With ωB97X-D3(BJ), we obtain for the saddle point for the gas-phase PtHCl(CO)$_2$ + SiH$_4$ → PtH$_2$(CO)$_2$ + SiH$_3$Cl ligand-exchange reaction (step 1 of the 2-step singlet mechanism) a distance between the Pt and Cl atoms whose bond is broken in the reaction of 2.43 Å, a Mayer bond order of the Pt–Cl bond broken in the reaction of 0.62, a distance between the Si and H atoms whose bond is broken in the reaction of 1.66 Å, a Mayer bond order of the Si–H bond broken in the reaction of 0.61, a r(Pt–H) for the bond made in the reaction of 1.72 Å and a Pt–H Mayer BO (bond made in the reaction) of 0.36.